Simulation summary

Crystal & Symmetry & Functional & Result \\
\hline
Nb3Ta2Mo2 & R-3m & BEEF-vdW & density of states within about 0.4 eV of the Fermi level 1.018 states/eV per atom \\
TaW & Pm-3m & TM & formation energy -0.09 eV/atom \\